Computed values

Rb2ZnBr4 in Pnma
functional: r2SCAN+rVV10
density ρ: 3.86 g cm⁻³
formation energy ΔE<sub>cp</sub> relative to the most competing phases: -10 meV atom⁻¹
energy of cohesion: 2.93 eV atom⁻¹

Zn<sub>5</sub>OS<sub>4</sub> in I-4
functional: DD-RSH-CAM with spin-orbit coupling
theoretical energy by which the lowest direct gap exceeds the band gap with the DD-RSH-CAM functional: 0.00 eV

TaVO5 in Cc
functional: r2SCAN+U, of the electrons alone, at long wavelengths
birefringence: 0.376
index of refraction: 2.456

Sr<sub>6</sub>PbFe<sub>4</sub>O<sub>10</sub>Br<sub>4</sub>Cl<sub>2</sub> in Pmm2
functional: HSE06 with spin-orbit coupling where it matters, at 300 K
remark: without spin-orbit coupling
hole density-of-states effective mass (HSE06): 1.63 m_e

ZnGa4P4S in R3m
functional: HSE06
theoretical band gap: 1.27 eV

kesterite Ag<sub>2</sub>ZnSnTe<sub>4</sub>, temperature: 600, bands: hse06, carriers: holes, doping: 19
functional: AMSET without the carriers' screening of phonons (r2SCAN's bands fitted to HSE06's, with spin-orbit coupling)
relative contribution of polar optical phonons to hole scattering in the pure crystal at 600 K: 88 %
hole POP scattering rate at 600 K (undoped crystal): 47.7 per ps
AMSET-predicted Seebeck coefficient α at n<sub>h</sub> = 10¹⁹ cm⁻³ and T = 600 K: 349 μV K⁻¹

Li<sub>2</sub>Ni<sub>19</sub>Si<sub>6</sub>O<sub>32</sub> in R3m
functional: r2SCAN
bulk modulus B: 202 GPa

Cu<sub>4</sub>Ga<sub>3</sub>AlSe<sub>8</sub> in P-4
functional: HISS
theoretical HISS band gap: 2.03 eV